| crystal | space group | theory | remark | formation energy [eV atom⁻¹] |
|---|---|---|---|---|
| monoclinic TaCrErO6 | C2, no. 5 | PBE+U | - | -3.13 |
| TiSn2S4Se2 | P3m1 | r2SCAN+D3(BJ) | - | -0.82 |
| CrWN2 | P-3m1 | DFT-PBE | doubtful | -0.34 |
| rock-salt SnSb | - | PET-OMat-S (machine-learned potential) | - | 0.00 |
| WTaSe4 | P-3m1 | PET-OMat-S (machine-learned potential) | doubtful: it includes the strain energy of another functional's geometry | -0.66 |
| MnAs2O4 | P42/mbc | PBE+U | - | -1.76 |
| Al4PAs2Sb | Amm2 | SevenNet-l3i5+D3(BJ) (machine-learned potential) | - | -0.34 |
| monoclinic InSc4YN6 | C2, no. 5 | DFT-PBE | - | -1.45 |
| tetragonal PdCoRuSi6 | I4mm, no. 107 | PET-OMat-S (machine-learned potential) | - | -0.33 |
| orthorhombic In2GaY2As | Amm2, no. 38 | PET-MAD-S 1.6 (machine-learned potential) | - | -0.72 |
| trigonal VHfS4 | P-3m1, no. 164 | rev-vdW-DF2 | - | -1.31 |
| Na2H2AsI | Pm | DFT-PBE | - | -0.44 |
| In2PSb | Pmn21 | DFT-PBE | - | -0.15 |
| orthorhombic NiLuGe | Pnma, no. 62 | DFT-PBE | - | -0.81 |
| W4STe7 | Cm | rev-vdW-DF2 | - | -0.15 |
| GaAl2Sb2As | P3m1 | revPBE | doubtful: it includes the strain energy of another functional's geometry | -0.24 |